Formula & Case & Theory & Remark & Result \\
\hline
amorphous indium gallium zinc oxide with an atomic ratio of In:Ga:Zn = 5:1:6 & Zn atom (bonded to 4 O; 3.05 Å from the defect) at interstitial H (charge -1; as H on metal; nearest metals Zn at 1.7 Å, Zn at 1.8 Å, Zn at 2.7 Å, Zn at 3.1 Å and Zn at 3.2 Å) & DFT-r2SCAN & such values missed their lab check; a learned potential made the glass; usually not the lowest form at this charge & C_Q(⁶⁷Zn) -21.4 MHz; quadrupolar asymmetry 0.83 \\
In-Zn-O in the amorphous phase (In:Zn at. ratio 1:3) & Zn atom (bonded to 4 O; 3.08 Å from the defect) at an O vacancy holding one H (charge -1; as H on metal; the missing O was bonded to 1 In and 3 Zn; nearest metals Zn at 1.5 Å, Zn at 1.8 Å, In at 2.0 Å, Zn at 2.5 Å and Zn at 3.1 Å) & DFT-r2SCAN & such values missed their lab check; a learned potential made the glass; it may ionize in a larger cell; metals trap two of the electrons, and in HSE06 such forms are almost never as stable as charge +1 & C_Q(⁶⁷Zn) 15.5 MHz; quadrupolar asymmetry 0.69 \\
low-density a-InGaZnO4 (ρ = 5.53 g/cm³) & Zn atom (bonded to 4 O; 3.81 Å from the defect) at an O vacancy holding one H (charge -1; as H on metal; the missing O was bonded to 1 In and 2 Ga; nearest metals Ga at 1.6 Å, In at 2.3 Å, Ga at 2.6 Å, Zn at 3.5 Å and Ga at 3.5 Å) & HSE06 on r²SCAN geometries & such values missed their lab check; a learned potential made the glass; metals trap two of the electrons, and in HSE06 such forms are almost never as stable as charge +1; includes a lasting rearrangement of the glass & C_Q(⁶⁷Zn) 39.7 MHz \\
amorphous In-Ga-Zn oxide (In:Ga:Zn = 2:2:1) & Zn atom (bonded to 4 O at 1.93 to 2.09 Å), defect-free, quenched sample 7 & HSE06 on r²SCAN geometries & such values missed their lab check; a learned potential made the glass & C_Q(⁶⁷Zn) -19.4 MHz \\
amorphous In-Ga-Zn oxide (In:Ga:Zn = 4:2:3) & Zn atom (bonded to 4 O; 2.63 Å from the defect) at interstitial H (charge -1; as a hydroxyl; nearest metals Zn at 2.4 Å, Zn at 2.4 Å, Ga at 2.5 Å, Zn at 2.6 Å and Ga at 2.8 Å) & DFT-r2SCAN & such values missed their lab check; a learned potential made the glass; it may ionize in a larger cell; metals trap two of the electrons, and in HSE06 such forms are almost never as stable as charge +1 & C_Q(⁶⁷Zn) -25.6 MHz; quadrupolar asymmetry 0.39 \\
In-Zn-O in the amorphous phase (In:Zn at. ratio 1:5) & Zn atom (neighbours O at 2.03, 2.06, 2.14 and 2.16 Å; H at 1.64 Å; nearest metal Zn at 2.62 Å; 1.64 Å from the defect) at interstitial H (charge -1; as H on metal; nearest metals Zn at 1.6 Å, Zn at 1.7 Å, Zn at 2.7 Å, Zn at 2.7 Å and Zn at 2.8 Å) & LAK on r²SCAN geometries & such values missed their lab check; a learned potential made the glass; usually not the lowest form at this charge & C_Q(⁶⁷Zn) 30.2 MHz; quadrupolar asymmetry 0.44 \\
amorphous In-Ga-Zn oxide (In:Ga:Zn = 1:1:4) & Zn atom (bonded to 5 O; to 4 O without the defect; 2.60 Å from the defect) at interstitial H (charge -1; as a hydroxyl; nearest metals Zn at 2.4 Å, Zn at 2.6 Å, Zn at 2.6 Å, Ga at 2.7 Å and In at 2.7 Å) & DFT-r2SCAN & such values missed their lab check; a learned potential made the glass; the structure isn't a minimum in HSE06; it may ionize in a larger cell; metals trap two of the electrons, and in HSE06 such forms are almost never as stable as charge +1 & C_Q(⁶⁷Zn) -20.3 MHz; quadrupolar asymmetry 0.49 \\
amorphous indium gallium zinc oxide with an atomic ratio of In:Ga:Zn = 1:1:2 & Zn atom (bonded to 4 O at 1.91 to 2.02 Å), undefected host, quenched structure no. 5 & LAK on r²SCAN geometries & such values missed their lab check; a learned potential made the glass & C_Q(⁶⁷Zn) 17.5 MHz \\
amorphous indium gallium zinc oxide with an atomic ratio of In:Ga:Zn = 3:2:1 & Zn atom (bonded to 4 O and 1 H; to 5 O without the defect; 1.92 Å from the defect) at an O vacancy holding two H (charge +2; as one H on metal and a hydroxyl; the missing O was bonded to 2 In and 1 Zn; nearest metals In at 1.9 Å, Zn at 2.3 Å, In at 2.6 Å, Ga at 2.9 Å and Ga at 3.3 Å) & HSE06 on r²SCAN geometries & such values missed their lab check; a learned potential made the glass & C_Q(⁶⁷Zn) 23.6 MHz \\
amorphous In-Ga-Zn oxide (In:Ga:Zn = 1:3:6) & Zn atom (bonded to 4 O at 1.87 to 2.14 Å), defect-free, quenched sample 2 & DFT-r2SCAN & such values missed their lab check; a learned potential made the glass & C_Q(⁶⁷Zn) -31.0 MHz; quadrupolar asymmetry 0.81 \\
amorphous indium gallium zinc oxide with an atomic ratio of In:Ga:Zn = 2:1:1 & Zn atom (neighbours O at 1.91, 2.02, 2.02 and 2.08 Å; nearest metal In at 3.10 Å; 2.41 Å from the defect) at interstitial H (charge +1; as a hydroxyl; nearest metals Zn at 2.4 Å, In at 2.6 Å, Zn at 2.6 Å, Ga at 2.7 Å and In at 2.8 Å) & HSE06 on r²SCAN geometries & such values missed their lab check; a learned potential made the glass; includes a lasting rearrangement of the glass & C_Q(⁶⁷Zn) 21.9 MHz; quadrupolar asymmetry 0.56 \\
amorphous In-Ga-Zn oxide (In:Ga:Zn = 5:1:3) & Zn atom (bonded to 5 O at 1.93 to 2.37 Å), defect-free, quenched sample 2 & LAK on r²SCAN geometries & such values missed their lab check; a learned potential made the glass & C_Q(⁶⁷Zn) 16.4 MHz \\
amorphous indium gallium zinc oxide with an atomic ratio of In:Ga:Zn = 3:1:2 & Zn atom (bonded to 4 O; 3.63 Å from the defect) at interstitial H (charge +1; as a hydroxyl; nearest metals Zn at 2.4 Å, In at 2.5 Å, Ga at 2.6 Å, Ga at 2.9 Å and In at 2.9 Å) & LAK on r²SCAN geometries & such values missed their lab check; a learned potential made the glass; includes a lasting rearrangement of the glass & C_Q(⁶⁷Zn) 18.1 MHz \\
In-Zn-O in the amorphous phase (In:Zn at. ratio 2:1) & Zn atom (bonded to 5 O; to 4 O without the defect; 2.00 Å from the defect) at an O vacancy (charge +2; the missing O was bonded to 1 In and 3 Zn; nearest metals Zn at 2.0 Å, Zn at 2.0 Å, Zn at 2.3 Å, In at 2.7 Å and In at 3.3 Å) & LAK on r²SCAN geometries & such values missed their lab check; a learned potential made the glass & C_Q(⁶⁷Zn) -15.1 MHz \\
amorphous indium gallium zinc oxide with an atomic ratio of In:Ga:Zn = 1:4:1 & Zn atom (bonded to 4 O; 2.73 Å from the defect) at an O vacancy holding one H (charge +1; as H on metal; the missing O was bonded to 3 Ga; nearest metals Ga at 1.8 Å, Ga at 2.3 Å, Ga at 2.8 Å, Ga at 3.0 Å and Ga at 3.1 Å) & LAK on r²SCAN geometries & such values missed their lab check; a learned potential made the glass & C_Q(⁶⁷Zn) 17.5 MHz \\
amorphous indium gallium zinc oxide with an atomic ratio of In:Ga:Zn = 1:3:2 & Zn atom (bonded to 4 O; 3.31 Å from the defect) at interstitial H (charge -1; as H on metal; nearest metals Zn at 1.8 Å, In at 1.9 Å, Ga at 2.7 Å, In at 3.2 Å and Ga at 3.2 Å) & HSE06 on r²SCAN geometries & such values missed their lab check; a learned potential made the glass; usually not the lowest form at this charge & C_Q(⁶⁷Zn) 24.5 MHz \\